| formula | space group | case | theory | remark | result |
|---|---|---|---|---|---|
| gas-phase dissociative ionization e⁻ + BMe(NH2) → BMe⁺ + NH2 + 2 e⁻ | - | - | B2GP-PLYP-D3(BJ)//ωB97X-D3(BJ) | not checked against measurements | E_th (thermochemical, 0 K) 13.25 eV |
| an isolated pair of neutral Cu and Pb atoms | - | lowest electronic state found, spin-unrestricted | scalar-relativistic r2SCAN | - | 2M_S at R = 0.9 Å 1; 2M_S at R = 1 Å 1; 2M_S at R = 1.1 Å 3; 2M_S at R = 1.2 Å 3; 2M_S at R = 1.3 Å 3; 2M_S at R = 1.4 Å 3 |
| gas-phase dissociation MoO(OMe)2 → MoO(OMe) + OCH3 | - | - | CCSD(T)//ωB97X-D3(BJ) | not checked against measurements; some of this molecule's thresholds have a large triples correction; a ground state's spin is unsure | ΔE_diss(0 K) 4.00 eV |
| monoclinic HfO2 | - | molybdenum replacing hafnium (Mo(Hf)), charge -1, spin 3/2, about C1 symmetry, nucleus: Hf with 7 O at 2.05 to 2.26 Å, 3.38 Å from the atom with the most spin | HSE06 | hardly checked against measurements for such a metal; the isotropic part lacks core polarization | ¹⁷⁷Hf A-tensor eigenvalue of smallest magnitude 3.84 MHz; intermediate-magnitude principal value of the ¹⁷⁷Hf hyperfine tensor 4.13 MHz; ¹⁷⁷Hf HFC principal value A_ii (greatest in magnitude) 4.35 MHz |
| an isolated pair of neutral Se and Pd atoms | - | lowest electronic state found | scalar-relativistic r2SCAN | the basis may hold a barely bound electron too tightly | energy difference ΔE between the second-lowest and lowest electronic configurations found at a separation of 0.35 Å 0.83 eV |
| adsorbed H2O on Co(0001) | - | - | RPBE//rev-vdW-DF2 | the same calculation in rev-vdW-DF2 missed its lab check | adsorbate binding energy (negative = attractive) -0.05 eV |
| (111)-oriented TiN with O on every N site of the next growth layer and H attached to one of every three such O atoms | - | F atom (bonded to Ti of the surface; one of 2 alike) of reacted XeF2 (split into Xe (with no bond to the surface) and 2 × F (on Ti)), at a coverage of 1.08/nm² | r2SCAN ΔSCF on r2SCAN+rVV10 geometries | not checked against measurements; an idealized termination; other products may be lower | F 1s binding energy shift relative to F bonded to Xe in gas-phase XeF2 (work function of the adsorbate-free surface added) -3.11 eV; initial-state contribution to the F 1s core-level shift relative to F bonded to Xe in gas-phase XeF2, with the work function of the adsorbate-free surface added -1.16 eV; F 1s final-state shift (screening part only) vs. Xe-bonded F in XeF2(g), after adding the adsorbate-free surface work function -1.95 eV |
| SiClCH3(a) → SiCH3(a) + Cl(a) step on the C49-TiSi2(021) slab terminated by Si (bulk cell with a < c < b) | - | - | rev-vdW-DF2 | - | silicon-chlorine distance in the activated complex (bond being broken) 2.44 Å; TS imaginary mode frequency with a frozen slab (absolute value) 69 1/cm; net Bader charge on the adsorbate in the activated complex -0.34 e; ZPE difference between transition state and initial state -0.02 eV |
| gas-phase dissociative electron attachment e⁻ + Hmmp → (CH3)2COH⁻ + CH2OMe | - | parent molecule: 1-methoxy-2-methyl-2-propanol | CCSD(T)//ωB97X-D3(BJ) | not checked against measurements | E_th (thermochemical, 0 K) 3.60 eV |
| bixbyite In2O3 | - | complex formed by nitrogen replacing oxygen and carbon replacing oxygen (N(O)–C(O)), charge +3, C1 symmetry, local vibrational mode: the highest of 7, shared by the defect's C and N | HSE06 at r2SCAN's lattice | its lab check passed, but had no case like this | vibrational frequency in the harmonic approximation 1560 1/cm |
| reaction Mo((CH3)3CN)2(N(CH3)2)2* → Mo((CH3)3CN)(N(CH3)2)2* + (CH3)3CN* on Si-terminated tetragonal MoSi2(112) | - | - | RPBE//rev-vdW-DF2 | only an estimate, as no saddle converged | activation energy from the adsorbed reactant 1.93 eV; TS energy vs. gas-phase reactant 1.87 eV |
| aqueous cleavage of the B-O bond of B(OH)2-OPO(OH)2 (a cluster model of borophosphosilicate glass) by water | - | extra explicit H2O: 3, medium: pure water, mechanism: associative | r2SCAN-D4/SMD//B3LYP-D4 | this method missed its lab check | ΔG‡ at 25 °C (maximum rise in G from the reactants or any prior minimum) 27.9 kJ/mol; log₁₀(k_TST/s⁻¹) per bond (pure H₂O, 25 °C) 7.9 |
| β-Ga2O3 | C2/m | Li on Ga's site next to interstitial H, charge -1, at a 4-fold site of Ga, Cs symmetry, local vibrational mode: the 2nd highest of 2, a bend or wag of H across its bond to O | r²SCAN | may lie within the host's longitudinal optical band | kinetic energy distribution (KED) fraction for the H atom in the defect 0.61; mode kinetic energy fraction on O at 1.81 Å from the defect Li atom (higher value of 2 such neighbors) 0.09; proportion of the vibrational mode's kinetic energy carried by an O neighbour 1.81 Å away from the Li of the defect (lesser share of 2 such neighbours) 0.06; kinetic energy distribution (KED) fraction for the Li atom in the defect 0.05; fraction of the mode's kinetic energy on a nearby O atom 0.02 |
| amorphous InGaZnO_x (In/Ga/Zn molar ratio 1/2/1) | - | O atom (neighbours Ga at 1.89 Å (which has 4 O), Ga at 1.91 Å (5 O), Zn at 2.14 Å (4 O), In at 2.29 Å (6 O)), defect-free quenched configuration #3, spectral broadening 1 eV, measured ZnO peak used as the energy calibration standard | r2SCAN with a full core hole | such values missed their lab check; a learned potential made the glass | leading-edge position of the O K-edge XAS at σ_abs = 0.25 Mb 532.83 eV; E_centroid (O K-edge XAS, 528–548 eV) 538.70 eV; 1st peak energy in O K-XANES (of 4 peaks) 534.8 eV; O K-edge XAS peak position (peak 2 of 4) 538.7 eV; O K-edge XANES peak position (peak 3 of 4) 540.7 eV; location of the 4th of 4 maxima in the O K-edge absorption cross-section 544.1 eV |
| diamond cubic Si | Fd-3m | Al on Si's site next to Pt on Si's site, charge 0, spin 1/2, about C1 symmetry, nucleus: Pt with 3 Si at 2.34 to 2.35 Å and 1 Al at 2.44 Å, part of the defect, 2.35 Å from the atom with the most spin | PBEsol on HSE06 geometries | transition-metal guests' couplings missed their lab check; the orbital term is left out, and may be large | ¹⁹⁵Pt dipolar hyperfine constant A_dip (A_∥ = A_iso + 2A_dip) 196 MHz |
| β-Si3N4(0001) bearing 6.0 NH2 groups and 6.0 NH groups per nm² | - | reaction N-H* + WCl5 → N-WCl4* + HCl (first ligand exchange), slab model with a 1.50 nm² lateral cell | r2SCAN+rVV10 | - | zero-point correction to the activation barrier (from an intermediate) -0.03 eV; difference in zero-point energy between the transition state and the separated reactants 0.00 eV; ZPE contribution to the adsorption energy of the precursor state before reaction 0.06 eV |